With RPA@PBEsol, we obtain for CsS2Ti in R3m (remark: doubtful: it includes the strain energy of another functional's geometry) a formation enthalpy of -1.51 eV/atom.

Calculations on indium niobate (InNbO4) in P2/c with G0W0+BSE yield an optical transition energy (median) of 8.182 eV.